Simulation summary

Calculations on tetragonal Au2 Mg1 Pd5 (I4/mmm) with r2SCAN meta-GGA yield an abs. cross section per particle volume (small sphere in water, 400–700 nm) of 21 μm²/μm³ and an abs. cross section per particle volume (small sphere in water, 700–1350 nm) of 4.4 μm²/μm³. With r2SCAN meta-GGA, we obtain for cubic Ho1 In3 (Pm-3m) an abs. cross section per particle volume (small sphere in water, 400–700 nm) of 12 μm²/μm³ and an abs. cross section per particle volume (small sphere in water, 700–1350 nm) of 3.6 μm²/μm³. With r2SCAN meta-GGA, we obtain for orthorhombic Cu1 Ru1 Sc1 Zn1 (Pmmm) an abs. cross section per particle volume (small sphere in water, 400–700 nm) of 13 μm²/μm³ and an abs. cross section per particle volume (small sphere in water, 700–1350 nm) of 4.1 μm²/μm³. With r2SCAN meta-GGA, we obtain for rhombohedral Pt3 Sn1 Sr2 (R-3m) an abs. cross section per particle volume (small sphere in water, 400–700 nm) of 28 μm²/μm³ and an abs. cross section per particle volume (small sphere in water, 700–1350 nm) of 4.6 μm²/μm³.